{"formula": "solid Ga(C11H13N2O)(Me)2 (C11H13N2O has SMILES CC([O-])=CC(C)=NCc1ccccn1)", "case": "molecular crystal, space group Pnma, 4 formula units per primitive cell, hypothetical packing copied from the Al analogue", "xc": "rev-vdW-DF2", "average Ga–O bond length [angstrom]": 2.094, "average Ga–N bond length [angstrom]": 2.162, "average Ga–C bond length [angstrom]": 1.985, "minimum intermolecular C–H distance [angstrom]": 2.41, "shortest intermolecular d(H···H) [angstrom]": 2.15, "minimum intermolecular O–H distance [angstrom]": 2.56}
{"formula": "solid Ga(hfac)(Me)2", "case": "disordered molecular solid treated as ordered, I41/a symmetry, primitive cell of 8 formula units, packing assumed from the corresponding indium compound", "xc": "rev-vdW-DF2", "average Ga–O bond length [angstrom]": 2.051, "average Ga–C bond length [angstrom]": 1.949, "shortest intermolecular d(F···F) [angstrom]": 2.75, "minimum intermolecular F–H distance [angstrom]": 2.51, "minimum intermolecular F–C distance [angstrom]": 3.17, "minimum intermolecular Ga–F distance [angstrom]": 3.23}